At the r2SCAN+rVV10 level, the band of the symmetric N-H stretch of NH2 bonded to Si (one mode per cell) at the reacting site after the step NH3(g) → NH2* + H* (at the two atoms of one dimer (bare Si and bare Si)) on silicon (001) (clean, 2x1 reconstruction) (2.4 nm² cell) (remark: the product may have lower forms) shows a harmonic wavenumber of 3517 cm-1, an anharmonic wavenumber (Morse estimate) of 3358 cm-1 and a harmonic wavenumber with D in place of H of 2542 cm-1.
According to rev-vdW-DF2, the band of the C-C stretch of CH bonded to two C and Ru (the higher in wavenumber of 2 such; 2 modes per cell) at the reacting site after the step O-H* + RuCp2 → O-Ru(C5H5)* + CpH on α-cristobalite SiO2(101) with 4.9 single silanols per nm² (1.6 nm² cell) (remark: such values missed their lab check in r2SCAN+rVV10; the product may have lower forms) has a harmonic wavenumber (intensity-weighted mean) of 1341 cm-1.
At the r2SCAN+rVV10 level, the band of the antisymmetric N-H stretch of hydrogen-bonded NH2 bonded to N (mixed with the N-H stretch of NH bonded to Mo and N; one mode per cell) at the reacting site after the step N-MoF5* + N2H4 → N-MoF4(NHNH2)* + HF (earlier: MoF6 binds at N-H and loses F as HF; one surface proton had also moved) on β-phase Si3N4 (0001) surface with areal densities of 6.0 NH2/nm² and 6.0 NH/nm² (1.5 nm² cell) (remark: such values missed their lab check in r2SCAN+rVV10; the product may have lower forms) shows a harmonic wavenumber of 3518 cm-1 and a harmonic wavenumber with D in place of H of 2596 cm-1.
According to RPBE at r2SCAN's lattice, the complex formed by an Y-on-Hf substitution and a Si-on-Hf substitution in m-HfO2 (charge -1, C1 symmetry, local vibrational mode: the highest of 3, mainly a stretch of O-Si) (remark: its lab check passed, but had no case like this; the structure may be metastable in r2SCAN) has a harmonic wavenumber of 898 cm-1.